Computed values

formula & space group & case & method & remark & result \\
\hline
cubic-derived (Fm-3m) ZrO2 (111) film with 5 layers of metal ions and vacuum on both sides & - & at -1.5% biaxial strain, bare, held to its symmetry & r2SCAN+rVV10 & not checked against measurements; keeps its phase only while its symmetry is held & mean bond length of O bound to 3 cations (at the surface) 2.20 Å; mean Bader charge of O bound to 3 cations (at the surface) -1.35 e; mean bond length of O bound to 4 cations (at the surface) 2.18 Å; mean Bader charge of O bound to 4 cations (at the surface) -1.36 e \\
monoclinic-phase HfO2(001) capacitor with Ti3AlC(001) electrodes & - & Hf atom (bonded to 5 O at 1.97 to 2.29 Å and 1 N at 2.75 Å; bonded to the added N; 2.7 Å into the monoclinic HfO2(001) from the electrode's outer plane) at interstitial N (0.4 Å outside the electrode's outer plane) in a stack & r2SCAN & one small model of the interface; the stack's own moments are left out & Bader charge of Hf (ground state) 2.47 e; gain of electrons on the atom with a core hole (in the bands within about 1 eV of the Fermi level) 0.72 \\
wurtzite BeO & - & indium on the beryllium site, charge +1, no free-carrier scattering, 1e20 defects/cm³ & PBEsol (partly with r2SCAN force constants) + T-matrix and Boltzmann transport & the same calculation in r2SCAN missed its lab check on dopants that give free carriers; the defect's scattering is probably a little low; from a small supercell, whose images affect the defect strongly & mean phonon-defect scattering rate (3 THz) 200 ns⁻¹; mean phonon-defect scattering rate (4 THz) 330 ns⁻¹; mean phonon-defect scattering rate (6 THz) 65 ns⁻¹; mean phonon-defect scattering rate (8 THz) 64 ns⁻¹; mean phonon-defect scattering rate (12 THz) 98 ns⁻¹; mean phonon-defect scattering rate (16 THz) 110 ns⁻¹ \\
gaseous Mg(OH)(OEt)⁻ & - & doublet, anion of: ethoxo(hydroxo)magnesium & ωB97X-D3(BJ) & - & Hirshfeld charge on the Mg atom 0.04 e; Hirshfeld charge on the hydroxo ligand -0.48 e; Hirshfeld charge on the ethoxo ligand -0.56 e; Hirshfeld spin population on the Mg atom 0.89; Hirshfeld spin population on the hydroxo ligand 0.06; Hirshfeld spin population on the ethoxo ligand 0.04 \\
c-Si & - & complex formed by iron at an interstitial site and a substitutional tin dopant, charge +1, spin 3/2, about C2v symmetry, nucleus: Si with 4 Si at 2.34 to 2.41 Å and 1 Fe at 2.77 Å, 2.77 Å from the atom with the most spin, mean of 4 alike & PBEsol on HSE06 geometries & the isotropic part lacks core polarization & isotropic ²⁹Si hyperfine coupling a -4.46 MHz; axial ²⁹Si hyperfine coupling b (A∥ = a + 2b) -0.64 MHz \\
amorphous Ga-Zn oxide (Ga:Zn = 1:5) & - & O atom (bonded to 1 Ga and 3 Zn; 2.87 Å from the defect) at interstitial H (charge -1; as a hydroxyl; nearest metals Zn at 2.4 Å, Zn at 2.4 Å, Zn at 2.6 Å, Zn at 2.6 Å and Zn at 2.7 Å) & r2SCAN & not checked against measurements; a learned potential made the glass; metals trap two of the electrons, and in HSE06 such forms are almost never as stable as charge +1; includes a lasting rearrangement of the glass; without the cell's charged background, about 0.2 eV higher per unit of positive charge; with the core hole its sign may differ & initial-state O 1s binding-energy shift (relative to its element's mean in the defect-free film) 0.05 eV; initial-state O 1s binding-energy shift (relative to the same atom without the defect) -0.19 eV \\
CH3NCH* → CH3N* + CH* on Si-terminated CoSi2(111) with 13.5 preadsorbed Si atoms/nm² & - & 1.12 nm² cell & r2SCAN+rVV10//rev-vdW-DF2 & not checked against measurements; the surface itself rearranges & reaction energy (each species adsorbed separately) -1.08 eV \\
lead-doped Hf0.5Zr0.5O2 in the polar Pca2_1 phase, Pb on 6.25% of cation sites with compensating V_O on 3.12% of O sites & - & stress-free, one quasi-random Hf15Zr15Pb2O62 cell, uniform polarization reversal with the polar and spacer layers swapping roles & PBEsol & not checked against measurements & switching barrier 65.7 meV per formula unit; energy of the reversed state relative to the start, with the dopants left in place 54.2 meV per formula unit; spontaneous polarization (half the charge switched along c) 44.9 μC/cm² \\
beta-Si3N4 & P63/m & Re on Si's site, net spin 0 μB at charge -1 and 1 μB at charge -2, in a metastable form at charge -1 & DD-r2SCAN + one-dimensional multiphonon theory with HSE06 coupling & one charge is never the lowest (negative U); other routes probably dominate; such values missed their lab check badly, and real capture can be far faster & direct multiphonon capture cross-section at 300 K (hole capture at charge -2) 6.1e-23 cm² \\
CH2CCH2_ads on ruthenium (0001) & - & - & detailed balance with unit sticking on rev-vdW-DF2 & this method missed its lab check on binding energies & log10 of the desorption rate constant in s⁻¹ (200 °C) -9.7; log10 of the desorption rate constant in s⁻¹ (300 °C) -5.0; log10 of the desorption rate constant in s⁻¹ (400 °C) -1.7 \\
CH2NCH2* decomposition to CH2N* + CH2* on an Si-terminated PtSi(011) slab with axes labelled so that b < a < c & - & - & rev-vdW-DF2 & not checked against measurements & reaction energy (each species adsorbed separately) 0.06 eV \\
a-HfO2/a-In3GaZn2O8 interface with a nearby oxygen vacancy & - & 6.3 Å into the amorphous In3GaZn2O8 from interface 2, total charge 0, reaction: the O vacancy + H2 → 2 H on its cations & r2SCAN + transition-state theory with a kT/h prefactor & one path at one site in one model; may include a change elsewhere in the stack; not checked against measurements & log10 of the zero-point-corrected forward rate per second (at 125 °C) 5.2; log10 of the zero-point-corrected forward rate per second (at 400 °C) 8.6; log10 of the zero-point-corrected reverse rate per second (at 125 °C) 0.7; log10 of the zero-point-corrected reverse rate per second (at 400 °C) 5.9 \\